DFT results

bare (111)-oriented rhodium surface, ordered monolayer of the alcohol C10H5F17O (R-OH → RO* + ½ H2, R = 1H,1H,2H,2H-perfluorodecyl), 2.68 molecules per nm², 1 per cell
functional: rev-vdW-DF2
remark: this kind of calculation missed its lab check
monolayer thickness (top atom of the uncoated surface to top atom of the molecules, excluding H): 11.5 Å

aluminium arsenide, Ti-on-Al substitution, net spin 0 μB at charge +1 and 1 μB at charge 0
functional: HISS
configuration coordinate displacement ΔQ for the +1/0 transition: 1.50 amu^½ Å
maximum displacement of any atom between the q = +1 and q = 0 geometries: 0.07 Å

free-standing (011) slab of polar orthorhombic (Pca21) HfO₂ with 8 cation layers, polar axis c, at -3% biaxial strain, with 1 × (OH⁻ added on the positive face and H⁺ added on the negative face) per 35 Å² cell
functional: HSE06 on r2SCAN+rVV10 geometries
remark: not checked against measurements; the bare film is only metastable; it may have no barrier to the lower form; only metastable
E(products) − E(reactants) per pair of charges put on the faces when the bare slab takes up H₂O: -4.215 eV

NiCp(NO) adsorbed on Ni/Si-terminated NiSi(111) precovered with 4.3 I per nm², 1.16 nm² cell
functional: rev-vdW-DF2
remark: the layer rearranges into a higher form than its reference, and a lower one may exist
max. C-C bond length (adsorbate): 1.45 Å
Ni–N bond length in the adsorbate: 2.04 Å
N–O bond length in the adsorbate: 1.52 Å

a single F adatom on V(110)
functional: RPBE
remark: not checked against measurements; the program warned about an electronic state; the slab's magnetism may be an artefact
energy of adsorption from the free atom (negative for stable adsorption): -5.554 eV

Ga₂O₃(010) (β phase, clean surface), band of the Hf-Cl stretch of Cl bonded to Hf (one mode per cell) at the reacting site after the step HfCl4 → HfCl3* + Cl*, 1.4 nm² cell
functional: DFT-PBEsol
remark: not checked against measurements; other bonds also changed, which the equation doesn't show; the product may have lower forms
out-of-plane IR intensity per cell: 14 km/mol

gas-phase protolysis MnCp2 + HI → MnCpI + CpH
functional: ωB97X-D3(BJ)
bond distance d(H–I) (reactant 2, reacting bond): 1.61 Å
Mayer bond index for the H-I bond that reacts in the second reactant: 0.99

SiH₃CH₃* → SiH₂CH₃* + H* on NbSi₂(101̄2), Si-terminated, 7.8 CH₃ nm⁻² precoverage, 1.53 nm² cell
functional: RPBE//rev-vdW-DF2
remark: not checked against measurements; the surface itself rearranges; the layer rearranges into a higher form than its reference, and a lower one may exist; an adsorbed state may be short-lived; may include a further rebuilding of the surface
ΔrE for separately adsorbed species: 0.31 eV